Computed values

Q: What does PBEsol give for a (0001) slab of alpha-quartz SiO2 (9.1 Å slab)?
A: The surface energy per unit area is 2.40 J/m2.
In experiments on SiO2 (quartz, P3121), the mean surface energy is 0.78 J/m² (powder).

Task: estimate the LAK result for a (001) slab of orthorhombic BaCl2 [Pnma] (4.7 Å slab) (remark: doubtful: it includes the strain energy of another functional's geometry).
Answer: surface energy per unit area 0.28 J/m2